DFT results

AgFe2GaTe4 [I-42m]; PBEsol+DMFT; highest long-lived on-site d-electron moment in the paramagnetic (PM) phase 3.810 Bohr magnetons; maximum short-time (τ = 0) d-shell moment 3.845 Bohr magnetons
Pt4Ta [I4/m, #87], (100) slab, 12.5 Å slab; DFT (PBEsol); mean density of states in a window of roughly ±0.2 eV centred on E_F 0.728 states/eV per atom
Ta2Mn3Si [P63/mmc], (10-10) surface, 8.3 Å film; PET-OMat-S (machine-learned potential); surface formation energy 2.84 J m-2
V2Gd2O7 [P-1, #2], neutral gadolinium vacancy (Vac_Gd) (site 1 of 2), 44-atom simulation cell; r2SCAN meta-GGA (remark: not the ground state); M_tot per cell 54 Bohr magnetons; largest local spin magnetic moment μ_spin 6.762 Bohr magnetons
V2Rh2In [I4/mmm]; LAK (remark: doubtful: the average over energy may be far from the value at the Fermi level itself, and can even change the other way); mean density of states in a window of roughly ±0.4 eV centred on E_F 0.713 states/eV per atom
CdCu2SiS4 [Pmn21, #31], antimony substituting for silicon (Sb_Si), 1 out of 4; r2SCAN meta-GGA; substitution energy 2.68 eV
GaAlSTe2 [Cc]; DFT (PBEsol); average electron effective mass 0.36 m_0
AgMgCl3 [R-3, #148]; PET-MAD-S 1.6 (machine-learned potential); minimum optical phonon frequency ω_min at the Γ point (imaginary modes negative) 39.74 cm^-1
Co4Ni, (110) film, about 8 Å thick ({210} on the underlying cubic axes), with Ru for the outermost Co; r2SCAN meta-GGA; mean density of states in a window of roughly ±0.2 eV centred on E_F 0.825 states/eV per atom; spin polarisation near the Fermi level -56.56 %; largest local spin magnetic moment μ_spin 1.966 Bohr magnetons
AgPd3Ba2Sb4 [P-4m2, #115], neutral silver interstitial (Ag_i), 30-atom simulation cell; r2SCAN meta-GGA; mean density of states in a window of roughly ±0.4 eV centred on E_F 0.399 states/eV per atom
GaIn3Se2S2 [Cm, #8]; HSE06+D3(BJ); theoretical maximum bandgap in the neighbourhood of the Fermi energy 1.907 eV; theoretical E_gap (HOMO-LUMO) 1.907 eV
AgC4N3 [Ima2, #46], arsenic substituting for carbon (As_C) (site 3 of 3), 1 out of 32; DD-RSH-CAM; theoretical E_gap (HOMO-LUMO) 2.891 eV; M_tot per cell 1 Bohr magnetons; largest local spin magnetic moment μ_spin 0.623 Bohr magnetons